Simulation summary

With DFT-r2SCAN, we obtain for intermetallic Ca4RhSn8 (space group Pmm2) a states at Fermi level with spin-orbit coupling of 0.51 per eV per atom.

With DFT-r2SCAN, we obtain for lanthanum rhodium iridium boride (La2Rh3Ir2B4) (space group Fmmm) a nearest neighbours (Ir–B) of 2.13 Å, a nearest neighbours (Rh–B) of 2.20 Å and a nearest neighbours (La–B) of 3.05 Å.

With r2SCAN+U+rVV10, we obtain for MoOSeCl7 (space group P-1) a distance to the next valence band of its spin of 0.48 eV.

With DFT-r2SCAN, we obtain for intermetallic Sr2Zn3In5 (space group Ibam) an energy of formation of -0.4 eV per atom.

With DFT-r2SCAN, we obtain for strontium copper mercury fluoride (SrCuHgF6) (space group C2) a magnetisation of 0.088 T.

Calculations on intermetallic CaMg11Ag (space group C2/m) with DFT-r2SCAN yield a resistivity times mean free path along worst axis of 14.8 ×10⁻¹⁶ Ω m².

With r2SCAN+U+rVV10 shifted to the HSE06 gap, we obtain for MnK2GeCl6 (space group P-1) a refractive index at long wavelengths of 1.91, an electronic permittivity of 3.63, a refractive index at 589 nm of 1.97, a birefringence at long wavelengths of 0.018, a birefringence at 589 nm of 0.024 and a Abbe number of 18.

Calculations on calcium tantalum selenide (CaTa4Se8) (space group R-3m) with DFT-r2SCAN yield an electrons per atom (filled shells, Ta 5d) of 3.9, an electrons per atom (filled shells, Se 4p) of 4.5 and a band centre from the Fermi level (filled shells, Se 4p) of -4.18 eV.